formula, system, theory, isotropic ¹³C hyperfine coupling a [MHz], axial ¹³C hyperfine coupling b (A∥ = a + 2b) [MHz], net spin on the atom (in its Voronoi cell) [electrons], net s spin on the atom (in its PAW sphere) [electrons], net p spin on the atom (in its PAW sphere) [electrons]
4H-silicon carbide, "boron–nitrogen defect pair (BC–NC), 4H polytype, charge +1, spin 1/2, on the hexagonal site of C and the quasi-cubic site of C, about C1 symmetry, nucleus: C with 4 Si at 1.88 to 1.93 Å, 3.06 Å from the atom with the most spin", HSE, 16.4, 10.8, 0.098, 0.004, 0.059